Computed values

| crystal | case | functional | remark | result |
|---|---|---|---|---|
| amorphous 1:3:6 indium-gallium-zinc oxide | Zn atom (bonded to 4 O; 3.34 Å from the defect) at an O vacancy holding one H (charge +1; as H on metal; the missing O was bonded to 1 In, 2 Ga and 1 Zn; nearest metals Ga at 1.8 Å, Zn at 1.9 Å, In at 2.6 Å, Ga at 2.9 Å and Ga at 3.3 Å) | HSE06 on r2SCAN geometries | such values missed their lab check; a learned potential made the glass; includes a lasting rearrangement of the glass | ⁶⁷Zn C_Q 35.7 MHz |
| Ta(NH)I5(ads) on nitrogen-terminated ε-TaN(10-11) | - | rev-vdW-DF2 | a pose with a barely broken bond is lower; some starts fell apart, so it may be short-lived | nearest-neighbour distance from adsorbate Ta to surface Ta 3.59 Å; smallest bond length between I of the adsorbate and Ta of the surface 2.89 Å; smallest bond length between N of the adsorbate and Ta of the surface 2.20 Å; max. Ta-I bond length (adsorbate) 3.15 Å; adsorbate Ta–N bond length 1.97 Å; adsorbate Ta–H bond length 2.27 Å |
| F occupying the oxygen site in amorphous 1:2:1 In-Ga-Zn oxide | oxygen site, original nearest neighbors: Ga 1.85 Å, Zn 1.94 Å, In 2.27 Å | DD-PBE0 | a learned potential made the glass; not checked against measurements; one site in one model | charge-state transition level (+1/-1) under the CBM -0.23 eV |
| borophosphosilicate glass with three B and two P to 14 Si (modelled as Si28B6P4O75) | one He atom, at one cell's bottleneck, in a ring of 5 Si, 1 B, 1 P and 7 O atoms, centred 2.23 Å from the nearest atom of the undisturbed glass, closest contact He to B 2.41 Å | r2SCAN+rVV10 | not checked against measurements; the glass is a bond-switching model | permeation energy barrier ΔE_perm (top of the easiest pathway through the glass, with the free gas as zero) 0.14 eV; migration barrier from the lowest-energy site to the highest saddle point on the most favorable path through the glass 0.19 eV; zero-point energy (ZPE) correction to the energy barrier for permeation 0.04 eV |